Calculated properties

According to r2SCAN+rVV10, SiMe4 adsorbed on fluorinated monoclinic HfO2(-111), with 18.3 F per nm² (adsorbed without dissociation, 0.76/nm²) (remark: the surface is metastable, as it has a lower form; a bond of the surface opens) has a minimum H-Hf distance between adsorbate H and surface Hf of 2.69 angstrom and a maximum change in Si–C bond length upon adsorption of 0.017 angstrom.